WPd<sub>2</sub>Pt<sub>3</sub> (space group Cmmm, No. 65) was studied in r2SCAN, where its N(E<sub>F</sub>) with SOC equals 0.62 per eV per atom.

Within r2SCAN, Y<sub>4</sub>FeTe (space group Pnma, No. 62) is found to have a N(E<sub>F</sub>) with SOC of 0.69 per eV per atom.

NbVW<sub>14</sub> (space group Cmmm, No. 65) was studied in r2SCAN, where its N(E<sub>F</sub>) with SOC equals 0.34 per eV per atom and its cohesive energy including spin-orbit coupling equals 7.37 eV/atom.

Ti<sub>2</sub>Au<sub>8</sub>Zn (space group C2/m, No. 12) was studied in r2SCAN, where its N(E<sub>F</sub>) with SOC equals 0.41 per eV per atom.